Computed values

- TiTlOSe (space group #25): HSE06 hybrid DFT calculated band gap 0.00 eV